First-principles data

We ran HSE06 ΔSCF on r²SCAN+rVV10 geometries on an N atom (in C8H26N4Zr; bonded to H, 2 C and Zr; donating an H bond to O; one of 2 alike) of reacted Zr(NMe2)4 (turned into C8H26N4Zr (with H2 from the slab, on O)) on (0001) face of SiC (4H polytype) bearing one OH per uppermost Si atom (adsorbed at an areal density of 1.02/nm²) (remark: its lab check passed, but had no case like this; an idealized termination; other products may be lower) and found that its core-level N 1s binding energy (from the vacuum level of the adsorbate-free surface, calibrated to one measured line) is 403.93 eV.
We ran r2SCAN meta-GGA on ordered Sn-for-Si substitution (1 per 8 Si sites) in Si in Fd-3m (P-43m Si7Sn cell, zero net charge, (111)[11-2] shear deformation with all other strains free to relax) and found that its true shear stress (at 1.4% shear strain) is 0.72 GPa, its true shear stress (at 3.5% shear strain) is 1.75 GPa, its true shear stress (at 7% shear strain) is 3.29 GPa, its true shear stress (at 10.5% shear strain) is 4.56 GPa, its true shear stress (at 14% shear strain) is 5.57 GPa and its true shear stress (at 17.5% shear strain) is 6.30 GPa.